First-principles data

According to r2SCAN+rVV10, Be2Se3Zn (space group I-4m2, tetragonal) has a density of 4.72 g/cm³, an energy above competing phases of 24 meV/atom and a cohesive energy of 3.81 eV/atom.
At the r2SCAN level, B17Ir5Os12 (space group P-6m2, hexagonal) shows a density of 16.08 g/cm³, an energy above competing phases of 22 meV/atom, a cohesive energy of 7.25 eV/atom and a states at Fermi level of 0.24 per eV per atom.
At the r2SCAN+rVV10 level, Sb3Te7 (space group C2/m, monoclinic) shows a density of 6.42 g/cm³, an energy above competing phases of 51 meV/atom, a cohesive energy of 2.64 eV/atom and a states at Fermi level of 0.08 per eV per atom.
According to r2SCAN+rVV10, Ir2O5 (space group C2/c, monoclinic) has a density of 10.53 g/cm³, a cohesive energy of 5.00 eV/atom and a states at Fermi level of 0.391 per eV per atom.
At the r2SCAN level, AgCa2O8P2 (space group P-1, triclinic) shows a density of 3.60 g/cm³, an energy above competing phases of 26 meV/atom and a cohesive energy of 5.36 eV/atom.
According to r2SCAN, HfRuW (space group P2_1/m, monoclinic) has a density of 15.53 g/cm³, an energy above competing phases of 54 meV/atom, a cohesive energy of 7.40 eV/atom and a states at Fermi level of 0.25 per eV per atom.
According to r2SCAN+rVV10, FeScSe3 (space group P3m1, trigonal) has a density of 4.66 g/cm³, an energy above competing phases of 89 meV/atom and a cohesive energy of 4.54 eV/atom.
At the r2SCAN+U+rVV10 level, AgF2MnO4Sb (space group P-1, triclinic) shows a density of 6.18 g/cm³.
At the r2SCAN level, La3Co4Ni11 (space group Cmmm) shows a density of 8.39 g/cm³, an energy above competing phases of 37 meV/atom, a cohesive energy of 4.71 eV/atom and a states at Fermi level of 0.69 per eV per atom.
At the r2SCAN level, Cu3O4 (space group Pm-3n, cubic) shows a density of 5.87 g/cm³, an energy above competing phases of 154 meV/atom, a cohesive energy of 3.81 eV/atom and a states at Fermi level of 0.45 per eV per atom.
At the r2SCAN+U level, Al2O5Ru (space group C2/c, monoclinic) shows a density of 5.26 g/cm³ and an energy above competing phases of 18 meV/atom.
Experimentally, FeNi (tetrataenite, P4/mmm) has a density of 8.275 g/cm³ (calculated from cell). At the PBEsol level, FeNi (space group Fd-3m, cubic) shows a density of 8.80 g/cm³, an energy above competing phases of 90 meV/atom and a states at Fermi level of 1.18 per eV per atom.
At the r2SCAN level, Bi2CaCr2 (space group P-3m1, trigonal) shows a density of 6.65 g/cm³, an energy above competing phases of 175 meV/atom, a cohesive energy of 2.92 eV/atom and a states at Fermi level of 0.30 per eV per atom.
At the r2SCAN level, Ti2FeNi (space group Fm-3m) shows a density of 6.54 g/cm³, an energy above competing phases of 49 meV/atom, a cohesive energy of 4.94 eV/atom and a states at Fermi level of 1.13 per eV per atom.
At the r2SCAN+U level, Mn2MoO6 (space group P-1, triclinic) shows a density of 5.08 g/cm³ and an energy above competing phases of 19 meV/atom.
According to r2SCAN, CaGa2O5Pt (space group Pnma, orthorhombic) has a density of 6.94 g/cm³, an energy above competing phases of 66 meV/atom and a cohesive energy of 5.04 eV/atom.